Simulation summary

r²SCAN+rVV10 run on 4H-SiC(000-1) surface covered with H atoms, neutral S atom on C's site, simulation box cross-sectional area: 0.98 nm2 finished: Hirshfeld charge of the S atom (in the fifth atomic layer) = 0.07 e
harmonic transition-state theory on RPBE//rev-vdW-DF2 run on Mo(C6H6)(NH2)* → Mo(C6H6)* + NH2* on the Mo/N-terminated β-Mo2N(001) surface finished: log10 of the forward rate constant in s⁻¹ (200 °C) = 5.4, log10 of the forward rate constant in s⁻¹ (300 °C) = 6.8, log10 of the forward rate constant in s⁻¹ (400 °C) = 7.7, log10 of the backward rate constant in s⁻¹ (300 °C, per site at unit coverages) = 8.2
rev-vdW-DF2 run on the reaction CH3CNCH3* + O* → CH3NCCH2* + OH* on Cu(111) finished: C-H distance in the transition state (breaking bond) = 1.45 Å, H-O distance in the transition state (forming bond) = 1.22 Å, magnitude of the transition state's imaginary frequency (rigid slab) = 1364 cm-1, net Bader charge on the adsorbate in the transition state = -1.28 e, zero-point correction to the forward barrier = -0.14 eV
CCSD(T)//ωB97X-D3(BJ) run on abstraction reaction HfCl4 + SiH3 → HfCl3 + SiH3Cl in the gas phase (remark: the same calculation in ωB97M-V missed its lab check on activation energies; the saddle lies below the separated products; strong spin-orbit coupling is left out; its basis overbinds saddles with such heavy atoms, so the barrier is probably too low) finished: activation enthalpy at 298 K (from separated reactants, doublet path) = 35.7 kJ/mol
rev-vdW-DF2//r²SCAN+rVV10 run on AlMe2Cl adsorbed on bare AlN(10-10), coverage 1.08 per nm², intact (remark: not checked against measurements; at best metastable, as a reacted form is lower in r2SCAN+rVV10) finished: adsorption energy (against half a free [AlMe2Cl]2 molecule) = -2.49 eV
DFT (LDA) run on Pca2_1 ZrO2:(Al,Gd) with 6.25% Al and 6.25% Gd on the cation sublattice and 3.12% charge-compensating V_O on the O sublattice, fully relaxed, single Zr28Al2Gd2O62 SQS (remark: not checked against measurements; a more distorted form of the stress-free polar phase is lower; 4f levels left out) finished: computed band gap (counting any defect levels) = 3.32 eV
r²SCAN+rVV10 run on w-Al0.67Sc0.33N:Gd with Gd at 2.08% of cation sites, zero external stress, random alloy modelled by one Al31Sc16GdN48 SQS, no domain walls (remark: this method missed its lab check) finished: piezoelectric constant d33 = 23.5 pm/V, piezoelectric constant d31 = -8.5 pm/V, piezoelectric constant d15 = -2.6 pm/V, piezoelectric constant d33,f of a clamped film (along c) = 12.36 pm/V
B2GP-PLYP-D3(BJ)//ωB97X-D3(BJ) run on the gas-phase dissociative ionization e⁻ + ZrCl2(OiPr) → ZrCl2 + OiPr⁺ (rearranged) + 2 e⁻ (remark: not checked against measurements) finished: thermochemical threshold energy at 0 K = 11.07 eV
CCSD(T)//PBE0-D3(BJ) run on gas-phase reaction SnH3(NiPr2) → SnH2 + HNiPr2 (remark: not checked against measurements) finished: reaction enthalpy at 298 K = 56.9 kJ/mol
DFT-PBEsol run on antiperovskite Sc3SnC, r2SCAN-relaxed structure finished: product ρλ of resistivity and mean free path (constant mean free path) = 19.8 ×10⁻¹⁶ Ω m²
HSE06 on r²SCAN+rVV10 geometries run on 5-layer stack of BN in Ab Bc Ab Ba Cb stacking, stacking listed bottom to top, anions in uppercase (remark: not checked against measurements) finished: valence band maximum relative to the vacuum above (at K) = -6.624 eV, share of the valence band maximum on layer 1 from the bottom = 0.00 %, share of the valence band maximum on layer 2 from the bottom = 0.00 %, share of the valence band maximum on layer 3 from the bottom = 0.00 %, share of the valence band maximum on layer 4 from the bottom = 0.00 %, share of the valence band maximum on layer 5 from the bottom = 100 %
DFT-r2SCAN run on defect complex of Al_Ga and H near the interface of amorphous HfO2 on amorphous InGaZnO4, 6.4 Å from interface 1 on the amorphous InGaZnO4 side (remark: one site in one model; this method missed its lab check) finished: O-H bond length (charge state +1) = 0.978 Å, harmonic O-H stretch wavenumber (charge state +1) = 3437 cm-1, anharmonic O-H stretch wavenumber (charge state +1) = 3159 cm-1, harmonic O-D stretch wavenumber (charge state +1) = 2502 cm-1, anharmonic O-D stretch wavenumber (charge state +1) = 2356 cm-1
DFT-r2SCAN run on In/Ta co-doped tetragonal Hf0.5Zr0.5O2 (P42/nmc) with 3.12% In and 3.12% Ta on the cation sites, fully relaxed, single Hf15Zr15InTaO64 SQS (remark: the same calculation in r2SCAN+rVV10 missed its lab check; the cell is held, and may deform if free) finished: mean static permittivity (at fixed strain) = 90.1, lowest principal static permittivity (at fixed strain) = 17.7, middle principal static permittivity (at fixed strain) = 95.4, highest principal static permittivity (at fixed strain) = 157.2
HSE06 on r²SCAN geometries run on amorphous In-Zn-O with In:Zn = 1:3, In atom (bonded to 5 O; 3.27 Å from the defect) at interstitial H (charge -1; as a hydroxyl; nearest metals Zn at 2.2 Å, Zn at 2.4 Å, Zn at 2.4 Å, In at 2.6 Å and Zn at 2.7 Å) (remark: such values missed their lab check, which had only other elements; a learned potential made the glass; it may ionize in a larger cell; metals trap two of the electrons, and in HSE06 such forms are almost never as stable as charge +1; includes a lasting rearrangement of the glass) finished: quadrupole coupling C_Q of ¹¹⁵In = 202 MHz
DFT-r2SCAN run on bixbyite In2O3 [Ia-3], P on O's site, charge +1 finished: Bader charge of O (one atom 1.7 Å from the defect's centre) = -1.41 e, Bader charge of In (one atom 2.3 Å from the defect's centre) = 1.63 e, Bader charge of In (mean over 2 atoms 2.5 Å from the defect's centre) = 1.77 e, Bader charge of O (mean over 2 atoms 3.0 Å from the defect's centre) = -1.28 e, Bader charge of O (one atom 3.1 Å from the defect's centre) = -1.28 e, Bader charge of In (one atom 3.3 Å from the defect's centre, the lower in value of 2 sorts there) = 1.87 e
transition-state theory on rev-vdW-DF2//r²SCAN+rVV10 run on amorphous Si3N4 with 4.3 NH2 and 4.3 NH per 100 Å² of surface, reaction Mo(CO)6 → Mo(CO)5* + CO at a full inhibitor layer of CF3COOH (bound by CF3COOH + NH2* → C2O2F3* + NH3; 3.4 per nm²), less one molecule per cell,, surface cell area 1.16 nm², p = 10 Pa (remark: not checked against measurements; its edge-sharing tetrahedra may be unusually reactive; one patch of a glass that a learned potential made; the slab has a lower form; with estimated vibrations) finished: log10 of the net rate per site in s⁻¹, ignoring competing reactions (150 °C) = -13.3, log10 of the net rate per site in s⁻¹, ignoring competing reactions (250 °C) = -10.9, log10 of the net rate per site in s⁻¹, ignoring competing reactions (350 °C) = -9.3
r²SCAN+rVV10 run on EtOH adsorbed on amorphous SiO2 with 4.1 Si-CH3 per nm², coverage 0.69 per nm², intact (remark: one small patch, and a learned potential made the glass) finished: shortest nonbonded distance from adsorbate H to surface O = 2.34 Å
transition-state theory on HSE06-D3(BJ)//r²SCAN+rVV10 with a CCSD(T) cluster correction run on Cl/Ge(111) at a coverage of one Cl on every top-layer Ge atom, etch step (*Ge)3GeCl + MeOH(g) → (*Ge)3Ge(OCH3) + HCl(g) (MeOH replacing Cl), simulation box with 1.25 nm² in-plane area (remark: r2SCAN+rVV10 missed its lab check on barriers) finished: log10 of the rate of crossing the barrier in s⁻¹ (from the gas at 1 Torr, per free site, 25 °C) = -19.1, log10 of the rate of crossing the barrier in s⁻¹ (from the gas at 1 Torr, per free site, 250 °C) = -10.8, log10 of the rate of crossing the barrier in s⁻¹ (from the gas at 1 Torr, per free site, 600 °C) = -6.2, log10 of the rate constant of crossing the barrier in s⁻¹ (from the adsorbed state, 25 °C) = -11.8, log10 of the rate constant of crossing the barrier in s⁻¹ (from the adsorbed state, 250 °C) = -2.6
HSE06 ΔSCF run on β-phase Ga2O3(-201) with an amorphous SiO2 overlayer, O atom (bonded to 1 Si at 1.66 Å and 3 Ga at 2.21 to 2.27 Å; 1.0 Å into the β-Ga2O3 from the interface) in a stack (remark: atoms' shifts narrowly missed their lab check; one small model of the interface) finished: core-level O 1s binding-energy shift (relative to the mean line inside the β-Ga2O3) = 0.45 eV
ωB97M-V//PBE0-D3(BJ) run on the gas-phase reaction Al2Me6 → 2 AlMe3 finished: dissociation enthalpy at 298 K = 87.7 kJ/mol, Gibbs energy of reaction at 298 K and 1 bar = 28 kJ/mol, Gibbs energy of reaction at 500 K and 1 bar = -10 kJ/mol, Gibbs energy of reaction at 700 K and 1 bar = -45 kJ/mol
B3LYP-D4/C-PCM run on intermediate in the aqueous cleavage of the Si-O bond of Si(CH3)3-OSiH3 (a cluster model of a low-k organosilicate) by F⁻ with NH4⁺, 3 further explicit waters, etchant at 1 mol/L, its parts already together, associative path; at this point: adduct finished: Si-O distance (bond to the leaving group) = 1.851 Å, Si-F distance (new bond) = 1.963 Å, angle between the new bond and the bond to the leaving group = 178 degrees
harmonic transition-state theory on optB88-vdW//rev-vdW-DF2 run on the reaction Al(C2H5)3* + TiBr4* → Al(C2H5)3Br* + TiBr3* on Al-terminated γ-TiAl(110) (remark: the same calculation in rev-vdW-DF2 missed its lab check on barriers; the saddle is only one stage's, and another may be higher; DFT didn't follow the whole path) finished: log10 of the forward rate constant in s⁻¹ (200 °C, per site at unit coverages) = 9.2, log10 of the forward rate constant in s⁻¹ (300 °C, per site at unit coverages) = 10.1, log10 of the forward rate constant in s⁻¹ (400 °C, per site at unit coverages) = 10.7, log10 of the backward rate constant in s⁻¹ (300 °C, per site at unit coverages) = 10.4
ωB97M-V/C-PCM//B3LYP-D4 run on the aqueous cleavage of the Si-H bond of SiH(GeH3)F-H (a cluster model of SiGe) by HF2⁻, 3 further explicit waters, etchant at 1 mol/L, associative path (remark: this method missed its lab check; the change with temperature is unreliable) finished: log10 of the Eyring rate per bond in s⁻¹ (80 °C, 1 mol/L of etchant) = 2.3
PW6B95-D3(BJ)//ωB97X-D3(BJ) run on complex formed between HF and Si(OCH3)(OSiH3)3 in the gas phase before they react to yield CH3OH and SiF(OSiH3)3, singlet; second reactant: a molecular model of a methoxy group; surface modeled: silica (remark: not checked against measurements) finished: enthalpy at 298 K relative to the separated reactants = -33.1 kJ/mol
DFT-r2SCAN run on amorphous In-Ga-Zn oxide (In:Ga:Zn = 2:1:3), In atom (with a share of the trapped electrons; neighbours O at 2.15, 2.31, 2.35 and 2.40 Å; nearest metal Zn at 2.76 Å; 4.5 Å from the defect) at interstitial H (charge -1; as a hydroxyl; nearest metals Zn at 2.4 Å, Zn at 2.6 Å, In at 2.7 Å, In at 2.7 Å and Zn at 2.8 Å) (remark: a learned potential made the glass; it may ionize in a larger cell; metals trap two of the electrons, and in HSE06 such forms are almost never as stable as charge +1; includes a lasting rearrangement of the glass) finished: gain of s electrons in the atom's sphere (relative to the same atom without the defect) = 0.21
HSE06 ΔSCF on r²SCAN geometries run on amorphous In-Zn-O with In:Zn = 1:2, In atom (with a share of the trapped electrons; neighbours O at 2.09, 2.30 and 2.31 Å; nearest metal Zn at 2.66 Å; 1.48 Å from the defect) at an O vacancy (charge 0; the missing O was bonded to 2 In and 2 Zn; nearest metals In at 1.5 Å, Zn at 1.9 Å, In at 2.6 Å, Zn at 3.0 Å and Zn at 3.0 Å) (remark: not checked against measurements; a learned potential made the glass) finished: core-level In 3d binding-energy shift (relative to its element's mean in the defect-free film) = 0.13 eV
PBEsol ΔSCF on r²SCAN+rVV10 geometries run on clean NiAl(110) surface, Cl atom (in Cl3Ge; bonded to Ge, and to Al of the surface; one of 2 alike) of reacted GeCl4 (split into Cl3Ge (on Al and Ni) and Cl (on Al and Ni)), adsorbed at a surface density of 1.08 × 10¹⁴ per cm² (remark: not checked against measurements; other products may be lower) finished: core-level Cl 2p3/2 binding-energy shift (relative to Cl bonded to Ge in gaseous GeCl4, after adding the adsorbate-free surface's work function) = -2.97 eV
rev-vdW-DF2 run on CO adsorbed on Mo(110) precovered with 6.2 O per nm², 1.12 nm² cell (remark: this method missed its lab check on clean surfaces) finished: adsorption energy (negative if bound) = -1.69 eV, change in adsorption energy from the clean surface (positive if weaker) = 0.29 eV
optB88-vdW//rev-vdW-DF2 run on the reaction SiCl2* → SiCl* + Cl* on Si-terminated IrSi(011) (axes b < a < c) (remark: the same calculation in rev-vdW-DF2 missed its lab check) finished: activation barrier from the adsorbed reactant = 0.38 eV, energy of the transition state relative to the gas-phase reactant = -2.59 eV
PBEsol on r²SCAN geometries run on WC [P-6m2], Si hopping between interstitial positions (remark: not checked against measurements) finished: migration barrier (within the (001) plane) = 2.43 eV, upper bound on the migration barrier (in all three dimensions) = 5.91 eV, solution energy at the highest saddle (against bulk Si) = 7.96 eV
r²SCAN + Boltzmann transport with a constant mean free path run on Li4Ba3Bi4 [Immm], r2SCAN structure, axes a < b < c (remark: not checked against measurements; without dispersion, so weakly bound layers or chains may lie too far apart) finished: transverse orbital magnetoresistance Δρ/ρ (averaged over three axes, with field times mean free path at 100 T nm) = 4.8 %, transverse orbital magnetoresistance Δρ/ρ (averaged over three axes, with field times mean free path at 1000 T nm) = 150 %, longitudinal orbital magnetoresistance Δρ/ρ (averaged over three axes, with field times mean free path at 100 T nm) = 1.2 %, longitudinal orbital magnetoresistance Δρ/ρ (averaged over three axes, with field times mean free path at 1000 T nm) = 10 %
rev-vdW-DF2 run on surface reaction O2(ad) → 2 O(ad) on Ru(0001) with coadsorbed C2H5 (2.9 nm⁻²), slab area 1.02 × 10⁻¹⁴ cm² per cell (remark: not checked against measurements; an adsorbed state may be short-lived; it may split as it lands; the search may have missed a lower arrangement of the layer) finished: reaction energy (each species adsorbed separately) = -3.80 eV